DFT results

crystal; symmetry; theory; cell volume per atom [Å³ per atom]
Sc2Pt4AlSi3; P-4m2; r²SCAN; 16.4
orthorhombic ScPdGa4; Cmcm, orthorhombic; r²SCAN; 17.0
hexagonal Ca6RhAu2; P-62m, hexagonal; r²SCAN; 27.2
orthorhombic V2Fe3Pt3; Pmmm, orthorhombic; r²SCAN; 13.6
tetragonal Sc9HfZr2; P4/mmm, tetragonal; r²SCAN; 24.1
CaScGe2; Amm2; r²SCAN; 21.6
V2WAl; P4/mmm; r²SCAN; 14.6
monoclinic ScNb2Mn9; C2/m, monoclinic; r²SCAN; 15.1
rhombohedral LaY3(BO3)4; R32, rhombohedral; r²SCAN; 12.7
monoclinic Mg3Au4Zn2; C2/m, monoclinic; r²SCAN; 16.9
tetragonal Mg30NiAlO32; P4/mmm, tetragonal; r²SCAN+U; 9.3
tetragonal SrRh2SnAs; P4/nmm, tetragonal; r²SCAN; 20.1
tetragonal CaSnSe2; P4/mmm, tetragonal; r²SCAN+rVV10; 26.4
BiCrPaO5; C2/c; r²SCAN+U; 15.9
tetragonal TaRhAl2; P4/mmm, tetragonal; r²SCAN; 14.8
trigonal LaMg2MnH8; P-3m1, trigonal; r²SCAN; 9.2